First-principles data

formula	space group	functional	ρ [g cm⁻³]	signed distance to the hull of all other phases (positive above) [meV atom⁻¹]	cohesion energy [eV per atom]
Nb6I13F	C2221	r²SCAN+rVV10	5.35	33	3.79